Formula; Theory; Remark; out-of-plane optical permittivity ε∞,⊥ of the film
ZrO2(100) [P42/nmc] (distorted by relaxation)/WC(11-20) [P-6m2] interface; r2SCAN+rVV10; this method missed its lab check; 5.26
R-3c LaAlO3(01-12) on Fm-3m Cu(100); r2SCAN+rVV10; this method missed its lab check; 4.43